gaseous InCl(OH), name: chloro(hydroxo)indium by ωB97X-D3(BJ) -> energy of zero-point vibrations 0.370 eV
gaseous GeBrI, name: bromoiodogermylene by ωB97X-D3(BJ) -> energy of zero-point vibrations 0.040 eV
gaseous InH3(py)⁻, doublet, anion of: trihydrido(pyridine)indium by ωB97X-D3(BJ) -> energy of zero-point vibrations 2.844 eV
gaseous MoCl4(NMe2)⁻, triplet, anion of: tetrachloro(dimethylamido)molybdenum by ωB97X-D3(BJ) -> energy of zero-point vibrations 2.382 eV
gaseous SeI2, name: selenium diiodide by ωB97X-D3(BJ) -> energy of zero-point vibrations 0.039 eV
gaseous InHI⁻, singlet, anion of: hydridoiodoindium by ωB97X-D3(BJ) -> energy of zero-point vibrations 0.118 eV
gaseous Ta(NEt)Cl3⁺, doublet, cation of: trichloro(ethylimido)tantalum by ωB97X-D3(BJ) -> energy of zero-point vibrations 1.973 eV
gaseous Mg(EtCp)⁻, singlet, anion of: (ethylcyclopentadienyl)magnesium by ωB97X-D3(BJ) -> energy of zero-point vibrations 3.778 eV
gaseous C2H3Cl⁻, doublet, in loosely held pieces, anion of: chloroethylene by ωB97X-D3(BJ) (remark: the ion is at best metastable) -> energy of zero-point vibrations 1.020 eV, lowest harmonic vibrational wavenumber 80 cm^-1, max. harmonic vib. freq. 3138 cm^-1
gaseous CuCp(CNMe), name: (cyclopentadienyl)(methyl isocyanide)copper by ωB97X-D3(BJ) -> energy of zero-point vibrations 3.580 eV
gaseous ZrCl(OH)⁺, doublet, cation of: chloro(hydroxo)zirconium by ωB97X-D3(BJ) -> energy of zero-point vibrations 0.384 eV
gaseous Ga(acac)⁻, doublet, anion of: (acetylacetonato)gallium by ωB97X-D3(BJ) -> energy of zero-point vibrations 2.983 eV
gaseous SbCl⁺, doublet, cation of: antimony monochloride by ωB97X-D3(BJ) -> energy of zero-point vibrations 0.029 eV, ω_e 470 cm^-1
gaseous RuCp(SiH3)(CO)2⁻, doublet, anion of: dicarbonyl(cyclopentadienyl)(silyl)ruthenium by ωB97X-D3(BJ) -> energy of zero-point vibrations 3.393 eV
gaseous AlMe(SiMe3)⁺, singlet, cation of: methyl(trimethylsilyl)aluminium by ωB97X-D3(BJ) -> energy of zero-point vibrations 4.026 eV
gaseous PbCl2⁻, doublet, anion of: lead dichloride by ωB97X-D3(BJ) -> energy of zero-point vibrations 0.036 eV
gaseous NbH, name: niobium monohydride by ωB97X-D3(BJ) -> energy of zero-point vibrations 0.105 eV, ω_e 1691 cm^-1
gaseous WFCl5, name: pentachlorofluorotungsten by ωB97X-D3(BJ) -> energy of zero-point vibrations 0.254 eV, lowest harmonic vibrational wavenumber 83 cm^-1, max. harmonic vib. freq. 674 cm^-1
gaseous SiH2(NMe2)2⁺, doublet, cation of: bis(dimethylamino)silane by ωB97X-D3(BJ) -> energy of zero-point vibrations 4.971 eV
gaseous SiMe2Br2, name: dibromodimethylsilane by ωB97X-D3(BJ) -> energy of zero-point vibrations 2.104 eV
gaseous Ir(CO)⁻, singlet, anion of: carbonyliridium by ωB97X-D3(BJ) -> energy of zero-point vibrations 0.218 eV
gaseous Ru(NMe2)2⁻, quartet, anion of: bis(dimethylamido)ruthenium by ωB97X-D3(BJ) (remark: a ground state's spin is unsure) -> energy of zero-point vibrations 4.357 eV
gaseous GaCl2(NSi2H6)⁻, doublet, anion of: dichloro(disilylamido)gallium by ωB97X-D3(BJ) -> energy of zero-point vibrations 1.613 eV
gaseous O2, name: oxygen by ωB97X-D3(BJ) -> energy of zero-point vibrations 0.107 eV, ω_e 1719 cm^-1